DFT (r2SCAN) predicts that β-lithium orthotantalate(001) surface (space group No. 15) (terminated by Li3TaO4 over Li3TaO4) has an E_surf of 0.98 J/m2. DFT (r2SCAN) predicts that trigonal Ti6O(10-10) surface (space group No. 162) (terminated by 2 Ti over Ti2O) has an E_surf of 2.13 J/m2. r²SCAN+U predicts that delafossite platinum cobaltate(10-11) surface (terminated by a half layer of Co over O) has an E_surf of 2.33 J/m2. r²SCAN+U predicts that rhombohedral Sr4NiO6(10-11) surface (space group No. 167) (terminated by a half layer of Ni over O) has an E_surf of 1.37 J/m2. DFT (r2SCAN) gives orthorhombic CaCu2O3(100) surface (space group No. 59) (terminated by CaCu2O3 over CaCu2O3) an E_surf of 0.88 J/m2. DFT (r2SCAN) gives cubic RuRhGa2(111) surface (space group No. 225) (terminated by a half layer of Rh over Ga) an E_surf of 2.20 J/m2. DFT (r2SCAN) predicts that L21 TmAu2In(111) surface (terminated by a half layer of In over Au) has an E_surf of 1.08 J/m2. r²SCAN+U predicts that rhombohedral FeGaF6(10-14) surface (space group No. 148) (terminated by 2 F over FeGaF2) has an E_surf of 0.87 J/m2. DFT (r2SCAN) predicts that the (01-12) surface of CaSnO3 (space group R-3) (ending in O over O and Ca) has an E_surf of 1.15 J/m2. DFT (r2SCAN) predicts that hexagonal gallium nitride(21-30) surface (terminated by GaN over GaN) has an E_surf of 1.97 J/m2. DFT (r2SCAN) gives monoclinic Ca2Pd2Sb(110) surface (space group No. 15) (terminated by a half layer of Ca over Pd) an E_surf of 0.94 J/m2. DFT (r2SCAN) predicts that hexagonal barium titanate(10-10) surface (space group No. 194) (terminated by a half layer of Ba2Ti2 over O) has an E_surf of 1.44 J/m2. DFT (r2SCAN) predicts that triclinic potassium orthostannate(101) surface (space group No. 2) (terminated by K over K and O) has an E_surf of 0.36 J/m2. DFT (r2SCAN) gives the (10-11) surface of SrZn2P2 (space group P-3m1) (ending in Zn over P) an E_surf of 0.48 J/m2. DFT (r2SCAN) gives orthorhombic PdSn(100) surface (terminated by Sn over Pd) an E_surf of 1.34 J/m2. r²SCAN+U predicts that triclinic La2MgMoO6(1-11) surface (space group No. 2) (terminated by 2 O over O) has an E_surf of 1.22 J/m2. DFT (r2SCAN) gives orthorhombic BaLaCuS3(100) surface (space group No. 62) (terminated by Ba over S, LaS, Cu and S) an E_surf of 0.78 J/m2. r²SCAN+rVV10 gives the (130) surface of RbLiBr2 (space group Cmcm) (ending in Li over Rb) an E_surf of 0.23 J/m2. DFT (r2SCAN) gives the (110) surface of HoRh (space group Pm-3m) (ending in HoRh over HoRh) an E_surf of 1.47 J/m2. DFT (r2SCAN) gives hexagonal MnFeSi(10-10) surface (space group No. 189) (terminated by Mn over Si) an E_surf of 2.27 J/m2. DFT (r2SCAN) gives monoclinic Sc6S5(001) surface (space group No. 12) (terminated by a half layer of S over 3 Sc) an E_surf of 1.30 J/m2. DFT (r2SCAN) gives monoclinic Y2Pt6Al(100) surface (space group No. 12) (terminated by Y over 2 Pt) an E_surf of 1.67 J/m2. DFT (r2SCAN) predicts that a (001) slab of monoclinic Gd(SO4)(OH) (space group No. 14) (terminated by O over H, 2 O and S) has an E_surf of 0.68 J/m2. DFT (r2SCAN) gives cubic GeF3(210) surface (space group No. 225) (terminated by F over F and Ge2F2) an E_surf of 0.05 J/m2.